First-principles data

Crystal	Space group	Case	Method	Remark	Isotropic hyperfine constant a(²⁹Si) [MHz]	b(²⁹Si) (A∥ = a + 2b) [MHz]
diamond cubic Si	No. 227	N(i)-C(Si) complex, charge 0, spin 1/2, about C1 symmetry, nucleus: Si with 1 N at 1.79 Å and 3 Si at 2.33 to 2.45 Å, 3.05 Å from the atom with the most spin	PBEsol on HSE06 geometries	the isotropic part lacks core polarization	-56.8	-1.43